With DFT-r2SCAN, we obtain for B in an interstitial site of the (112) symmetric tilt grain boundary about [1-10] in C11b MoSi$_{2}$ (areal solute density 1/0.82 nm⁻²) (remark: not checked against measurements) a fracture-surface segregation energy, lowest over the sites of both surfaces, relative to interstitial solute in bulk MoSi$_{2}$ (negative = attractive) of -2.00 eV.